Computed values

Q: What does r²SCAN+rVV10 give for Gd-substituted wurtzite Al0.83Sc0.17N (16.7% cation-site substitution) (zero stress, one Al32Sc8Gd8N48 special quasirandom structure (SQS))?
A: The vL along c at constant D is 7.74 km s⁻¹.